Compound & Method & Remark & Reaction energy (each species adsorbed separately) [eV] \\
\hline
the reaction RuCp2* + H* → Ru(Cp)* + CpH* on Ru(10-11) & rev-vdW-DF2 & this method puts whole depositions too far uphill & -2.39 \\